Calculated properties

cassiterite (SnO2), interstitial oxygen, charge state 0 by r²SCAN (remark: such values missed their lab check, which had only other elements) -> Sn 3d binding energy shift relative to defect-free bulk in the initial-state approximation (single atom 2.0 Å from the defect centre) 0.04 eV, Sn 3d binding energy shift relative to defect-free bulk in the initial-state approximation (single atom 2.2 Å from the defect centre) 0.19 eV, Sn 3d binding energy shift relative to defect-free bulk in the initial-state approximation (single atom 2.7 Å from the defect centre) 0.05 eV, Sn 3d binding energy shift relative to defect-free bulk in the initial-state approximation (single atom 3.1 Å from the defect centre) 0.06 eV, Sn 3d binding energy shift relative to defect-free bulk in the initial-state approximation (single atom 3.4 Å from the defect centre) 0.03 eV